{"compound": "Ca4Co3NiO4", "space_group": "Fmmm", "method": "HSE06 hybrid DFT", "remark": "doubtful: it includes the strain energy of another functional's geometry", "enthalpy of mixing ΔH_mix from the P42/mmc end members CaNiO and CaCoO [meV/atom]": 40.02}
{"compound": "Ca2CoNiO2", "space_group": "I-42m, tetragonal", "method": "r2SCAN meta-GGA", "remark": "doubtful: it includes the strain energy of another functional's geometry", "enthalpy of mixing ΔH_mix from the P42/mmc end members CaNiO and CaCoO [meV/atom]": 21.68}